[PBE] P1 S3 Si1, two-dimensional crystal: reciprocal of the direction-averaged inverse hole effective mass = 0.676 m_0
[r2SCAN+D3(BJ)] rhombohedral Al1 As1 B1 N1 in No. 160: reciprocal of the direction-averaged inverse hole effective mass = 0.295 m_0